## O₆Sn₂Ti (P3̄1m), same cell size and shape as ZrSn₂O₆
GGA-PBEsol results
calculated min. direct gap: 2.222 eV

## Ga₂O₅Si (Pnma)
HSE results
calculated min. direct gap: 5.498 eV